First-principles data

## orthorhombic Ge2 Pt1 Zr1 (#31), neutral zirconium interstitial, 32-atom host supercell
DFT-PBEsol results
maximum host-atom displacement Δr_max: 2.012 Å